formula  symmetry  system  method  remark  result
FeMn2Nb3  P4/mmm  -  PBEsol  -  density of states within about 0.2 eV of the Fermi level 0.655 states/eV per atom; spin polarisation near the Fermi level 44.12 %; shear modulus (Hill average) 80.57 GPa; Young's modulus (Hill average) 216.7 GPa; elastic constant C11 404.4 GPa; elastic constant C12 140.2 GPa
Au2ZrAl  P4/mmm  -  HSE06  doubtful  density of states within about 0.2 eV of the Fermi level 0.531 states/eV per atom; mean Fermi velocity 6.584 10⁵ m/s
HfTe2  P63mc  at 3 GPa  rVV10  -  density of states within about 0.2 eV of the Fermi level 0.313 states/eV per atom
AlPdRh2  P4/mmm  -  v2-sregTM  -  density of states within about 0.2 eV of the Fermi level 0.748 states/eV per atom; mean Fermi velocity 4.395 10⁵ m/s